Ag2 C2 O6 Pb1 in P-3 | r2SCAN+rVV10 | heat of formation: -1.10 eV atom⁻¹
intermetallic Nb<sub>2</sub>Co<sub>4</sub>AlGa in I-4m2 | r²SCAN (remark: doubtful: a missing or small moment may come from starting with too little spin, or none) | heat of formation: -0.18 eV atom⁻¹